| Formula | Symmetry | Case | Functional | Remark | Result |
|---|---|---|---|---|---|
| Ag2CuAsTe4 | I-4 | +1% biaxial strain in the (110) plane | PET-OMAD-S (machine-learned potential) | - | lowest optical phonon frequency at Γ (imaginary shown as negative) 23.10 cm-1 |
| chalcopyrite CuInS2 | - | - | PET-OMAD-S+D3(BJ) (machine-learned potential) | - | lowest optical phonon frequency at Γ (imaginary shown as negative) 58.89 cm-1 |
| Zr2CB | P4mm, tetragonal | - | SevenNet-l3i5 (machine-learned potential) | - | lowest optical phonon frequency at Γ (imaginary shown as negative) 74.21 cm-1 |
| CuIn2AsSe2 | I-4m2 | -3% biaxial strain in the (001) plane | PBEsol+SOC | - | lowest optical phonon frequency at Γ (imaginary shown as negative) 39.55 cm-1 |
| Cs2MoF5 | P4/mmm, tetragonal | +0.75% biaxial strain in the (001) plane | PBEsol | not the ground state | lowest optical phonon frequency at Γ (imaginary shown as negative) 38.97 cm-1 |
| CdSbO2Cl | P2_1/m, monoclinic | - | r2SCAN | - | lowest optical phonon frequency at Γ (imaginary shown as negative) 72.76 cm-1; relative permittivity ε_r (electronic contribution, averaged over directions) 4.274; zero-frequency electronic refractive index (directional average) 2.067 |
| Na2Ga2OSe3 | C2, monoclinic | +1% uniaxial strain along [010], other dimensions held | PBEsol | - | lowest optical phonon frequency at Γ (imaginary shown as negative) 57.10 cm-1; relative permittivity ε_r (electronic contribution, averaged over directions) 5.326; zero-frequency electronic refractive index (directional average) 2.308 |
| LiMgP | R-3m, rhombohedral | - | PBEsol | - | lowest optical phonon frequency at Γ (imaginary shown as negative) 140.9 cm-1; Tr(κ_L)/3 at 300 K 6.277 W m⁻¹ K⁻¹; lattice thermal conductivity perpendicular to the c axis at 300 K 7.164 W m⁻¹ K⁻¹; κ_ph ∥ c at 300 K 4.501 W m⁻¹ K⁻¹; isotopically pure lattice thermal conductivity κ_pure at 300 K, averaged over x, y and z 6.410 W m⁻¹ K⁻¹; relative permittivity ε_r (electronic contribution, averaged over directions) 6.887 |
| antiperovskite Sr3SnO | Pm-3m | - | HSE06 | - | lowest optical phonon frequency at Γ (imaginary shown as negative) 80.47 cm-1 |
| Tl3NbO4 | Imm2, orthorhombic | at 6 GPa | r2SCAN | - | lowest optical phonon frequency at Γ (imaginary shown as negative) 41.26 cm-1; relative permittivity ε_r (electronic contribution, averaged over directions) 5.799; zero-frequency electronic refractive index (directional average) 2.408 |
| Hg3Zn2Se5 | Imm2 | - | Stillinger-Weber (force field) | - | lowest optical phonon frequency at Γ (imaginary shown as negative) 40.57 cm-1 |
| beta-MoNi4 | - | +1.5% biaxial strain in the (001) plane | SevenNet-0 (machine-learned potential) | - | lowest optical phonon frequency at Γ (imaginary shown as negative) 157.6 cm-1 |
| Ti3N4 | R-3m, rhombohedral | - | r2SCAN | doubtful | lowest optical phonon frequency at Γ (imaginary shown as negative) -122.5 cm-1 |
| Mg6Ga3Si2Ge | C2, monoclinic | -0.8% biaxial strain in the (001) plane | PBEsol | - | lowest optical phonon frequency at Γ (imaginary shown as negative) 75.39 cm-1 |
| K2GaH5 | P4/mmm, tetragonal | - | N12 | - | lowest optical phonon frequency at Γ (imaginary shown as negative) 87.30 cm-1; relative permittivity ε_r (electronic contribution, averaged over directions) 3.384; zero-frequency electronic refractive index (directional average) 1.840 |
| Y2FeZnC | P4/mmm, tetragonal | +3.6% uniaxial strain along [110], other dimensions held | PET-OMat-S (machine-learned potential) | - | lowest optical phonon frequency at Γ (imaginary shown as negative) 47.48 cm-1 |
| fluorite-type FeSi2 | - | - | HSE06 | - | lowest optical phonon frequency at Γ (imaginary shown as negative) 275.8 cm-1 |
| InAlPSb | Pmm2, orthorhombic | at 2 GPa | r2SCAN | - | lowest optical phonon frequency at Γ (imaginary shown as negative) 66.54 cm-1; Tr(κ_L)/3 at 300 K 23.57 W m⁻¹ K⁻¹; isotopically pure lattice thermal conductivity κ_pure at 300 K, averaged over x, y and z 23.79 W m⁻¹ K⁻¹ |
| Sr2AuSb | Amm2, orthorhombic | - | GAM | doubtful: it relaxed to a cell whose proportions differ from the given one's by over 8% | lowest optical phonon frequency at Γ (imaginary shown as negative) 41.57 cm-1 |
| Pd2PtAu | P4/mmm, tetragonal | on the lattice of Pd2CoAu | PET-OMat-S (machine-learned potential) | - | lowest optical phonon frequency at Γ (imaginary shown as negative) 85.28 cm-1 |
| TaAu2Cu | P4/mmm, tetragonal | - | PET-OMat-S (machine-learned potential) | - | lowest optical phonon frequency at Γ (imaginary shown as negative) 75.99 cm-1 |
| Mg4RhPd2Au | R-3m, rhombohedral | +2% uniaxial strain along [0001] | PBEsol | - | lowest optical phonon frequency at Γ (imaginary shown as negative) 78.37 cm-1 |
| TaNbAsP | Imm2, orthorhombic | - | PBEsol | - | lowest optical phonon frequency at Γ (imaginary shown as negative) 138.0 cm-1 |
| Lu2ZrRh | P4/mmm, tetragonal | on the lattice of Hf2ZrRh | PET-OMat-S (machine-learned potential) | - | lowest optical phonon frequency at Γ (imaginary shown as negative) 80.46 cm-1 |